Computed values

densified vitreous SiO2, one Ar atom, guest at the saddle point in one glass model's migration bottleneck, inside a ring with 8 Si and 8 O members, centred 1.9 Å from the nearest atom before gas insertion, tightest contact Ar to O 2.49 Å by r²SCAN+rVV10 (remark: the glass is a bond-switching model) => highest harmonic normal-mode frequency of the gas species with the glass network fixed 280 cm^-1, 2nd highest harmonic frequency of the guest (host atoms fixed) 170 cm^-1
amorphous InGaZnO4, O atom (bonded to 2 In and 1 Ga; to 1 In and 2 Ga without the defect; 3.38 Å from the defect) at interstitial H (charge -1; as a hydroxyl; nearest metals Ga at 2.3 Å, In at 2.4 Å, Ga at 2.4 Å, Ga at 2.6 Å and In at 3.0 Å) by DFT (r2SCAN) (remark: not checked against measurements; a learned potential made the glass; metals trap two of the electrons, and in HSE06 such forms are almost never as stable as charge +1; includes a lasting rearrangement of the glass; without the cell's charged background, about 0.2 eV higher per unit of positive charge; with the core hole its sign may differ) => initial-state contribution to the O 1s binding energy shift from the average over O atoms in the defect-free film -0.55 eV, O 1s binding energy shift in the initial-state approximation, relative to the same atom without the defect -0.61 eV
NH2 on CH2CHCH2-precovered Mo(110) (2.7 CH2CHCH2/nm²), surface cell area 1.12 nm² by r²SCAN+rVV10//rev-vdW-DF2 (remark: the same calculation in rev-vdW-DF2 missed its lab check on clean surfaces) => ΔEf [NH3(g)/H2(g) reference] -1.16 eV, ΔE_ads relative to the clean surface (positive = weaker adsorption) 0.14 eV